| Compound | Space group | Theory | G_VRH [GPa] | Polycrystalline Young's modulus (Hill) [GPa] | C11 [GPa] | C12 [GPa] | C13 [GPa] | C33 [GPa] |
|---|---|---|---|---|---|---|---|---|
| Bi3AlO6 | R3 | SevenNet-l3i5 (machine-learned potential) | 15.32 | 43.57 | 161.9 | 129.2 | 61.31 | 91.65 |